Computed values

short-circuited capacitor of orthorhombic Pca2_1 Hf<sub>0.5</sub>Zr<sub>0.5</sub>O<sub>2</sub>(001) with HfN(001) electrodes, 8 cation planes thick, ordered alloy, rock-salt HfN strained to fit the film, abrupt single-domain model, polarization counted from cubic fluorite, at the interface that the polarization points away from
functional: r2SCAN+rVV10
remark: not checked against measurements; the film became distorted at an interface; the film reconstructed here
areal density of contacts from the film's O to the electrode's Hf: 9.5 per nm²
shortest length of contacts from the film's O to the electrode's Hf: 2.10 Å
mean length of contacts from the film's O to the electrode's Hf: 2.11 Å
areal density of contacts from the film's Zr to the electrode's N: 1.9 per nm²
shortest length of contacts from the film's Zr to the electrode's N: 2.33 Å
mean length of contacts from the film's Zr to the electrode's N: 2.33 Å